We ran DFT (r2SCAN) on MoPAs (Cmc2₁) and found that its V/N is 16 A^3/atom.
When CaPtWO6 (P312) is calculated with mBJ, the hole effective mass (harmonic mean over directions) is 2.630 m₀.